With ωB97M-V/SMD//B3LYP-D4, we obtain for the intermediate in the aqueous cleavage of the Si-Si bond of Si(SiH3)F2-SiH3 (a cluster model of silicon) by water (4 further explicit waters, in pure water, associative path; at this point: adduct) a Si-Si WBO (bond to leaving group) of 0.92, an IAO partial charge of the central Si of 1.17 e, an IAO charge on the leaving Si of 0.31 e and a WBI of the newly formed Si–O bond of 0.66.

Calculations on a Si atom (in Cl5Si2; bonded to 3 Cl and Si) of reacted Si2Cl6 (split into Cl5Si2 (on P) and Cl (on In)) on bare, unpassivated (110) InP (coverage 0.68 per nm²) with r2SCAN ΔSCF on r2SCAN+rVV10 geometries (remark: its lab check passed, but had no case like this; other products may be lower) yield a Si 2p3/2 BE (vs. E_vac of the adsorbate-free surface, one-point calibration to experiment) of 107.92 eV.

Calculations on the etch reaction LaF3(s) + 3 iPrOH(g) → La(OiPr)3(g) + 3 HF(g) of bulk LaF3 (space group P-3c1) with RPBE//r2SCAN+rVV10 (remark: only r2SCAN+rVV10 has a lab check's verdict) yield an overall reaction energy per removed atom of 4.52 eV.

Calculations on an In atom (bonded to 6 O; 3.45 Å from the defect) at interstitial H (charge -1; as a hydroxyl; nearest metals In at 2.5 Å, In at 2.6 Å, In at 2.8 Å, In at 2.9 Å and In at 3.3 Å) in amorphous form of In₂O₃ with r2SCAN (remark: such values missed their lab check, which had only other elements; a learned potential made the glass; it may ionize in a larger cell; metals trap two of the electrons, and in HSE06 such forms are almost never as stable as charge +1) yield a ¹¹⁵In NMR quadrupolar coupling parameter C_Q of -225 MHz and a quadrupole asymmetry parameter η of 0.35.

With ωB97M-V//ωB97X-D3(BJ), we obtain for the ligand-exchange pathway from SiHCl₂CH₃ + Al(CH₃)₃ to SiCl₂(CH₃)₂ + AlH(CH₃)₂ in the gas phase a quantum tunnelling correction factor at 100 °C from the Eckart model for the highest transition state of 1, a quantum tunnelling correction factor at 200 °C from the Eckart model for the highest transition state of 1, a quantum tunnelling correction factor at 300 °C from the Eckart model for the highest transition state of 1 and a quantum tunnelling correction factor at 400 °C from the Eckart model for the highest transition state of 1.

With r2SCAN, we obtain for interstitial chlorine in amorphous indium gallium zinc oxide (In:Ga:Zn = 4:1:1) (remark: a learned potential made the glass; not checked against measurements; a lower hop is often missed; one hop doesn't show how mobile it is) a site-to-site standard deviation of the lowest single-hop migration barrier of Cl in charge state -1 of 0.43 eV.

Calculations on polar orthorhombic (Pca21) Hf₀.₅Zr₀.₅O₂ with Se on 6.25% of the anion sites (stress-free, one quasi-random Hf16Zr16O60Se4 cell, single domain, axis 1 the long one and 3 along the polarization as counted from fluorite) with r2SCAN+rVV10 (remark: not checked against measurements) yield an elastic stiffness C11 of 335 GPa, an elastic stiffness C22 of 305 GPa, an elastic stiffness C33 of 312 GPa, an elastic stiffness C23 of 129 GPa, an elastic stiffness C13 of 103 GPa and an elastic stiffness C12 of 163 GPa.

With r2SCAN with semicore states, we obtain for a Ga atom (bonded to 4 O at 1.83 to 1.88 Å) (the 3rd highest in coupling of 5 such) in amorphous In-Ga-Zn-O (In:Ga:Zn = 2:3:1) (defect-free, quenched sample 3) (remark: such values missed their lab check; a learned potential made the glass) a ⁷¹Ga quadrupole coupling constant (C_Q) of 15.6 MHz.